## potassium cadmium plutonium oxide (K3CdPu2O9) (#164)
r²SCAN shifted to the HSE06 gap results
refractive index at long wavelengths: 2.22
electronic permittivity: 4.92
refractive index at 589 nm: 2.37
birefringence at long wavelengths: 0.031
birefringence at 589 nm: 0.039
onset of direct absorption at 1 per μm: 2.49 eV

## manganese indium tungsten oxide (MnInWO6) (#102)
r²SCAN+U results
hole mass (in the ab plane): 1.6 m_e
hole mass (along c): 1.8 m_e

## Na2IO4H (#31)
r²SCAN results
formation energy: -1.14 eV/atom

## scandium gallium germanide (Sc5Ga2Ge2) (#64)
r²SCAN results
states at the Fermi level per eV per atom of its element (Sc 3d): 0.49
states at the Fermi level per eV per atom of its element (Ga 4s): 0.008
states at the Fermi level per eV per atom of its element (Ga 4p): 0.34
states at the Fermi level per eV per atom of its element (Ge 4s): 0.007
states at the Fermi level per eV per atom of its element (Ge 4p): 0.38

## Mg-Mn-Ni compound MgMnNi4 (#216)
r²SCAN results
computed band gap: 0.00 eV

## BaAgSe2O8 (#2)
r²SCAN results
electron effective mass: 18.00 m_e

## Cd2P2O7·2H2O (#2)
r²SCAN results
nearest neighbours (H–O): 0.98 Å
nearest neighbours (P–O): 1.51 Å
nearest neighbours (Cd–O): 2.22 Å

## lanthanum iron silicide (La4FeSi) (#2)
r²SCAN results
states at the Fermi level: 0.93 per eV per atom

## Ti-W-Mn compound Ti2W2Mn (#139)
r²SCAN + SOC results
magnetic anisotropy constant: 0.98 MJ/m³
magnetic anisotropy energy: 0.48 meV per magnetic atom
magnetic anisotropy field: 9.1 T
magnetic hardness parameter: 4.08
bound on the energy product: 15 kJ/m³
spin magnetisation: 0.27 T

## strontium manganese iridium germanide (SrMnIrGe2) (#119)
r²SCAN results
sizes of spin moments (with spin-orbit coupling, Mn): 3.44 μB

## yttrium cobalt germanide (Y4Co3Ge8) (#25)
r²SCAN results
interband ε2 (3 eV): 15
interband ε2 (5 eV): 11

## Ca-In-Ga compound Ca2InGa (#123)
r²SCAN results
field gradient Vzz (Ca): 0.21 ×10²¹ V/m²
field gradient's asymmetry (Ca): 0.94
quadrupole coupling size (Ca): 0.204 MHz
highest NQR line (Ca): 0.040 MHz
field gradient Vzz (In): 0.47 ×10²¹ V/m²
field gradient's asymmetry (In): 0.00